Calculations on Li2SnSe3 [Cc] with r2SCAN+rVV10 yield a 44 component of the elastic stiffness tensor in Voigt notation of 12.4 GPa, a 55 component of the elastic stiffness tensor in Voigt notation of 12.2 GPa, a 66 component of the elastic stiffness tensor in Voigt notation of 11.2 GPa, a 15 component of the elastic stiffness tensor in Voigt notation of -1.7 GPa, a 25 component of the elastic stiffness tensor in Voigt notation of -0.7 GPa and a 35 component of the elastic stiffness tensor in Voigt notation of -4.2 GPa.

With r2SCAN+rVV10, we obtain for Cd3In2Cl8 [C2/m] a 46 component of the elastic stiffness tensor in Voigt notation of -0.9 GPa.

Calculations on C11H7ClN4O [P-1] with r2SCAN+rVV10 yield a 44 component of the elastic stiffness tensor in Voigt notation of 5.8 GPa, a 55 component of the elastic stiffness tensor in Voigt notation of 8.1 GPa, a 66 component of the elastic stiffness tensor in Voigt notation of 10.0 GPa, a 14 component of the elastic stiffness tensor in Voigt notation of -1.7 GPa, a 15 component of the elastic stiffness tensor in Voigt notation of -2.5 GPa and a 16 component of the elastic stiffness tensor in Voigt notation of 6.2 GPa.

Calculations on Pd2ZrSb [P63/mmc] with r2SCAN meta-GGA yield a 11 component of the elastic stiffness tensor in Voigt notation of 220 GPa, a 12 component of the elastic stiffness tensor in Voigt notation of 157 GPa, a 13 component of the elastic stiffness tensor in Voigt notation of 104 GPa, a 33 component of the elastic stiffness tensor in Voigt notation of 189 GPa and a 44 component of the elastic stiffness tensor in Voigt notation of 43.1 GPa.

With r2SCAN meta-GGA, we obtain for YMg3Ag2 [P6/mmm] a 11 component of the elastic stiffness tensor in Voigt notation of 86.9 GPa, a 12 component of the elastic stiffness tensor in Voigt notation of 33.9 GPa, a 13 component of the elastic stiffness tensor in Voigt notation of 46.7 GPa, a 33 component of the elastic stiffness tensor in Voigt notation of 109 GPa and a 44 component of the elastic stiffness tensor in Voigt notation of 35.2 GPa.

With r2SCAN meta-GGA, we obtain for LiAg3Ir2O6 [C2/m] a 11 component of the elastic stiffness tensor in Voigt notation of 125 GPa, a 12 component of the elastic stiffness tensor in Voigt notation of 77.3 GPa, a 13 component of the elastic stiffness tensor in Voigt notation of 96.6 GPa, a 22 component of the elastic stiffness tensor in Voigt notation of 116 GPa, a 23 component of the elastic stiffness tensor in Voigt notation of 87.8 GPa and a 33 component of the elastic stiffness tensor in Voigt notation of 307 GPa.

With r2SCAN meta-GGA, we obtain for Sc4MgIr2Ga [R-3m] a 11 component of the elastic stiffness tensor in Voigt notation of 181 GPa, a 12 component of the elastic stiffness tensor in Voigt notation of 89.1 GPa, a 13 component of the elastic stiffness tensor in Voigt notation of 83.5 GPa, a 33 component of the elastic stiffness tensor in Voigt notation of 183 GPa, a 44 component of the elastic stiffness tensor in Voigt notation of 41.1 GPa and a 14 component of the elastic stiffness tensor in Voigt notation of -8.5 GPa.

Calculations on TiRhPtZn [F-43m] with r2SCAN meta-GGA (remark: elastically unstable) yield a 11 component of the elastic stiffness tensor in Voigt notation of 87.7 GPa, a 12 component of the elastic stiffness tensor in Voigt notation of 269 GPa and a 44 component of the elastic stiffness tensor in Voigt notation of 95.4 GPa.

Calculations on C8H22Br2Si3 [C2/c] with r2SCAN+rVV10 yield a 46 component of the elastic stiffness tensor in Voigt notation of -0.2 GPa.

Calculations on alumina [P21/m] with r2SCAN meta-GGA yield a 46 component of the elastic stiffness tensor in Voigt notation of 7.0 GPa.

With r2SCAN+rVV10, we obtain for Pb2InI5 [I4/mcm] a 11 component of the elastic stiffness tensor in Voigt notation of 35.9 GPa, a 12 component of the elastic stiffness tensor in Voigt notation of 18.0 GPa, a 13 component of the elastic stiffness tensor in Voigt notation of 12.9 GPa, a 33 component of the elastic stiffness tensor in Voigt notation of 30.1 GPa, a 44 component of the elastic stiffness tensor in Voigt notation of 8.4 GPa and a 66 component of the elastic stiffness tensor in Voigt notation of 17.2 GPa.

With r2SCAN meta-GGA, we obtain for CeRuSi [P4/nmm] a 11 component of the elastic stiffness tensor in Voigt notation of 191 GPa, a 12 component of the elastic stiffness tensor in Voigt notation of 71.3 GPa, a 13 component of the elastic stiffness tensor in Voigt notation of 37.0 GPa, a 33 component of the elastic stiffness tensor in Voigt notation of 101 GPa, a 44 component of the elastic stiffness tensor in Voigt notation of 30.2 GPa and a 66 component of the elastic stiffness tensor in Voigt notation of 103 GPa.

With r2SCAN meta-GGA, we obtain for zinc sulfide [P3m1] a 11 component of the elastic stiffness tensor in Voigt notation of 130 GPa, a 12 component of the elastic stiffness tensor in Voigt notation of 60.0 GPa, a 13 component of the elastic stiffness tensor in Voigt notation of 45.1 GPa, a 33 component of the elastic stiffness tensor in Voigt notation of 147 GPa, a 44 component of the elastic stiffness tensor in Voigt notation of 30.7 GPa and a 14 component of the elastic stiffness tensor in Voigt notation of 0.0 GPa.

With r2SCAN meta-GGA, we obtain for RuSbTe [Pmn21] a 11 component of the elastic stiffness tensor in Voigt notation of 152 GPa, a 12 component of the elastic stiffness tensor in Voigt notation of 95.5 GPa, a 13 component of the elastic stiffness tensor in Voigt notation of 53.8 GPa, a 22 component of the elastic stiffness tensor in Voigt notation of 198 GPa, a 23 component of the elastic stiffness tensor in Voigt notation of 69.1 GPa and a 33 component of the elastic stiffness tensor in Voigt notation of 268 GPa.

With r2SCAN meta-GGA, we obtain for KZn(HPO4)(H2PO4)·H2O [P-1] a 44 component of the elastic stiffness tensor in Voigt notation of 13.0 GPa, a 55 component of the elastic stiffness tensor in Voigt notation of 21.0 GPa, a 66 component of the elastic stiffness tensor in Voigt notation of 17.5 GPa, a 14 component of the elastic stiffness tensor in Voigt notation of -2.3 GPa, a 15 component of the elastic stiffness tensor in Voigt notation of 2.7 GPa and a 16 component of the elastic stiffness tensor in Voigt notation of -4.2 GPa.

With r2SCAN meta-GGA, we obtain for ZrIrGe [P-62m] a 11 component of the elastic stiffness tensor in Voigt notation of 357 GPa, a 12 component of the elastic stiffness tensor in Voigt notation of 144 GPa, a 13 component of the elastic stiffness tensor in Voigt notation of 135 GPa, a 33 component of the elastic stiffness tensor in Voigt notation of 328 GPa and a 44 component of the elastic stiffness tensor in Voigt notation of 98.7 GPa.

Calculations on CaIn2F8 [C2/m] with r2SCAN meta-GGA yield a 46 component of the elastic stiffness tensor in Voigt notation of 7.8 GPa.

Calculations on SmNiSi2 [Cmcm] with r2SCAN meta-GGA yield a 44 component of the elastic stiffness tensor in Voigt notation of 95.4 GPa, a 55 component of the elastic stiffness tensor in Voigt notation of 72.3 GPa and a 66 component of the elastic stiffness tensor in Voigt notation of 87.9 GPa.

With r2SCAN meta-GGA, we obtain for YAgAuZn [F-43m] (remark: elastically unstable) a 11 component of the elastic stiffness tensor in Voigt notation of 108 GPa, a 12 component of the elastic stiffness tensor in Voigt notation of 86.7 GPa and a 44 component of the elastic stiffness tensor in Voigt notation of -12.5 GPa.

With r2SCAN meta-GGA, we obtain for Ba3Sr3Ca2 [Immm] a 11 component of the elastic stiffness tensor in Voigt notation of 12.9 GPa, a 12 component of the elastic stiffness tensor in Voigt notation of 9.9 GPa, a 13 component of the elastic stiffness tensor in Voigt notation of 10.5 GPa, a 22 component of the elastic stiffness tensor in Voigt notation of 13.1 GPa, a 23 component of the elastic stiffness tensor in Voigt notation of 10.3 GPa and a 33 component of the elastic stiffness tensor in Voigt notation of 13.7 GPa.

With r2SCAN meta-GGA, we obtain for CaRhO3 [Cmcm] a 44 component of the elastic stiffness tensor in Voigt notation of 70.9 GPa, a 55 component of the elastic stiffness tensor in Voigt notation of 68.4 GPa and a 66 component of the elastic stiffness tensor in Voigt notation of 86.6 GPa.

Calculations on mercury peroxide [Pbca] with r2SCAN+rVV10 yield a 44 component of the elastic stiffness tensor in Voigt notation of 2.8 GPa, a 55 component of the elastic stiffness tensor in Voigt notation of 8.7 GPa and a 66 component of the elastic stiffness tensor in Voigt notation of 9.9 GPa.

With r2SCAN meta-GGA, we obtain for NiPtGa [C2/m] a 44 component of the elastic stiffness tensor in Voigt notation of 96.2 GPa, a 55 component of the elastic stiffness tensor in Voigt notation of 46.7 GPa, a 66 component of the elastic stiffness tensor in Voigt notation of 88.8 GPa, a 15 component of the elastic stiffness tensor in Voigt notation of 0.9 GPa, a 25 component of the elastic stiffness tensor in Voigt notation of -2.0 GPa and a 35 component of the elastic stiffness tensor in Voigt notation of -11.4 GPa.

With r2SCAN+rVV10, we obtain for CsZnInCl4 [P21/m] a 46 component of the elastic stiffness tensor in Voigt notation of 0.2 GPa.